Computed values

crystal, symmetry, method, result, experiment
ordered Sn0.375Si0.625, Pm, optB86b-vdW, E_form 0.1 eV per atom, -
body-centered cubic Nb, -, PBEsol, mass density 8.821 g/cm3; mean distance to the closest neighbouring atom 2.832 Å; a-axis length 3.270 Å; mean distance between the niobium site and the 8 closest atoms 2.832 Å, "density 8.58 g/cm³ (bcc, 293 K, X-ray diffraction), a = 3.301 Å (bcc, 293 K, hydrogen-free)"